* W/W(211), single adatom: DFT-PBEsol adatom–W bond length (shortest) at the lowest-barrier diffusion transition state 2.39 Å, perpendicular height at the transition state for the most favourable hop, referenced to the clean surface's highest atom 1.08 Å, Bader charge at the saddle point of the lowest-barrier hop -0.18 e, magnitude of the adatom's Hirshfeld magnetic moment (spin only) at the easiest hop's transition state 0.00 μB